Computed values

Formula	Symmetry	Method	Remark	E_f [eV per atom]
LiMn3S4F2	P-3m1	DFT (r2SCAN)	doubtful: it includes the strain energy of another functional's geometry	-1.5
In2AlP2As	Cm	r2SCAN+D4	doubtful: it includes the strain energy of another functional's geometry	-0.5